First-principles data

the fourth transition state (TS4) of F⁻ attack on the Si-Ge bond of the SiGe model cluster SiF3-Ge(GeH3)3 in water (3 further explicit waters, etchant at 1 mol/L, associative path; at this point: H transfer) was studied in B3LYP-D4/C-PCM, where its interatomic distance r(Si-Ge) for the bond to the departing group equals 5.087 Å and its imag. freq. (abs. value) equals 393 cm⁻¹.
Within B3LYP-D4/C-PCM, the Si(GeH3)(OH)2-GeH3 cluster model of SiGe in the second intermediate state of silicon–germanium bond scission by OH⁻ in water (no further explicit waters, etchant at 1 mol/L, associative path; at this point: with the bond broken and a new group on the center) is found to have an interatomic distance r(Si-Ge) for the bond to the departing group of 3.862 Å.
Within B3LYP-D4/C-PCM, the intermediate in the aqueous oxidation of the Si-Ge bond of SiH(GeH3)(OH)-GeH3 (a cluster model of SiGe) by H2O2 with HF (3 further explicit waters, etchant at 1 mol/L, its parts already together, multistep oxidation; at this point: adduct) is found to have an interatomic distance r(Si-Ge) for the bond to the departing group of 2.392 Å.
Within B3LYP-D4/C-PCM, the third transition state in the aqueous cleavage of the Si-Ge bond of SiH2-Ge on an edge of a ten-atom cage cut from silicon and capped with H, as on a (100) face, with Si elsewhere (a cluster model of SiGe) by HF2⁻ (3 further explicit waters, etchant at 1 mol/L, associative path; at this point: H transfer) is found to have an interatomic distance r(Si-Ge) for the bond to the departing group of 3.636 Å and an imag. freq. (abs. value) of 1206 cm⁻¹.
Within B3LYP-D4/C-PCM, IM2 in H2O-driven scission of the Si–Ge bond of the SiGe model cluster Si(GeH3)(OH)2–GeH3 in water (2 further explicit waters, in pure water, associative path; at this point: with the bond broken and a new group on the center) is found to have an interatomic distance r(Si-Ge) for the bond to the departing group of 4.257 Å.
Within B3LYP-D4/C-PCM, the third transition state in the aqueous cleavage of the Si-Ge bond of SiH(GeH3)2-GeH3 (a cluster model of SiGe) by F⁻ with NH4⁺ (3 further explicit waters, etchant at 1 mol/L, its parts already together, associative path; at this point: Si-O forms and H transfer) is found to have an interatomic distance r(Si-Ge) for the bond to the departing group of 4.323 Å, an imag. freq. (abs. value) of 1121 cm⁻¹, a Si-O distance (forming bond) of 2.027 Å and an angle between the incoming and leaving groups at the reaction center of 41 deg.
the transition state in the aqueous cleavage of the Si-Ge bond of Si(GeH3)3-GeH3 (a cluster model of SiGe) by HF with H3O⁺ (3 further explicit waters, etchant at 1 mol/L, its parts already together, direct path with no adduct; at this point: Si-F forms, Si-Ge breaks and 3 H transfers) was studied in B3LYP-D4/C-PCM, where its interatomic distance r(Si-Ge) for the bond to the departing group equals 3.434 Å, its imag. freq. (abs. value) equals 42 cm⁻¹, its Si-F distance (forming bond) equals 1.701 Å and its angle between the incoming and leaving groups at the reaction center equals 178 deg.
Within B3LYP-D4/C-PCM, the second intermediate in the aqueous cleavage of the Si-Ge bond of SiH2(GeH3)-GeH3 (a cluster model of SiGe) by OH⁻ (2 further explicit waters, etchant at 1 mol/L, associative path; at this point: with the bond broken and a new group on the center) is found to have an interatomic distance r(Si-Ge) for the bond to the departing group of 4.103 Å, a Si–O bond distance (new bond) of 1.668 Å and a ∠(new ligand–central atom–leaving group) of 50 deg.